| Formula | Method | O–Sn interatomic distance (3 closest Sn neighbours) [Å] | O–Sn bond-stretching force constant (3 nearest Sn neighbours) [eV/Å²] | Shortest O–O distance from this O site [Å] | O–O stretching force constant for the nearest O neighbor [eV/Å²] |
|---|---|---|---|---|---|
| rutile tin dioxide | DFT-HSE06 | 2.06 | 7.6 | 2.61 | 5.0 |